First-principles data

DFT (PBE) run on Ti2HfBa3O9 (P4mm), ε_[001] = -3%, uniaxial (remark: doubtful) finished: hole mass (harmonic mean over directions) = 1.289 m_e
SevenNet-0 (machine-learned potential) run on Au2Cd2O5 (P-3m1) (remark: doubtful: it includes the strain energy of another functional's geometry) finished: formation energy = -0.31 eV/atom
DFT (PBEsol) run on B3Sb2As (Imm2), ε_biax = +0.75% in the (001) plane finished: longest distance from B to its first shell of neighbours = 2.277 Å, strain normal to the (001) plane = -0.460 %
DFT-LDA run on AgCu2Sn (Pmm2) finished: density of states within about 0.2 eV of the Fermi level = 0.275 states/eV per atom
DFT-LDA run on Pt3PdTe4 (Cm), ε_biax = -1% in the (010) plane finished: density of states within about 0.2 eV of the Fermi level = 0.513 states/eV per atom, energy relative to the unstrained cell = 1.414 meV/atom, mean in-plane stress, positive in tension = -1.090 GPa
PBE+D3(BJ) run on MoWS2Se2 (R3m) finished: lowest optical phonon at the zone centre (negative if imaginary) = 30.28 cm⁻¹
non-SCC DFTB (tight binding) run on low quartz (SiO2), ε_biax = +1% in the (0001) plane finished: lowest optical phonon at the zone centre (negative if imaginary) = 104.0 cm⁻¹
DFT (PBEsol) run on Na2SnWO6 (R-3), -1.5% biaxial strain in the (0001) plane finished: theoretical band gap = 2.97 eV